Simulation summary

When Mo-doped ZnO (P63mc, 2.78% of Zn sites substituted, 1.2×10²¹ cm⁻³) (ordered neutral dopants, r2SCAN lattice parameters of the pristine host, site symmetry 3m, spin-orbit coupling neglected) is calculated with HSE06 on r²SCAN geometries (remark: not checked against measurements), the percentage contribution of molybdenum to the conduction band minimum (CBM) is 1.8 % and the conduction-band-edge spin splitting ΔEc (minority − majority) is 0.315 eV.